Calculated properties

WCo$_7$ (#225) ((001)-plane biaxial strain: +2%, cell clamped out of plane) was studied in PBEsol, where its DOS within ~0.2 eV of E$_F$ equals 1.015 states/eV per atom, its degree of spin polarisation around E$_F$ equals -60.16 %, its maximum spin magnetic moment on a single atom equals 1.924 μB, its magnetocrystalline anisotropy energy (positive for an easy axis) equals -0.023 meV per atom, its uniaxial magnetocrystalline anisotropy constant K$_u$ (positive for easy axis) equals -0.330 MJ/m³ and its m$_L$ (most magnetic element) equals 0.056 μB. Within PBEsol, PtCu$_2$Al (#123) is found to have a DOS within ~0.2 eV of E$_F$ of 0.401 states/eV per atom, a mean carrier speed at the Fermi energy of 6.401 10⁵ m/s, a Hill-averaged shear modulus G$_H$ of 65.18 GPa, a VRH Young's modulus of 174.9 GPa, an elastic stiffness coefficient c$_{11}$ of 241.5 GPa and an elastic stiffness coefficient c$_{12}$ of 179.4 GPa.